{"formula": "monoclinic C4H16Cl4FeN2", "sg": "#14", "case": "at 1 GPa", "xc": "rVV10", "net magnetization [μ_B/atom]": 0.15}
{"formula": "tetragonal Pb4Fe3O8F", "sg": "#123", "case": "at 3 GPa", "xc": "DFT (PBEsol)", "net magnetization [μ_B/atom]": 0.66}